According to MS1, Sc5SiSe3S (#8) has a density of electronic states g(E) within roughly 0.4 eV on either side of the Fermi level of 0.435 states/eV per atom.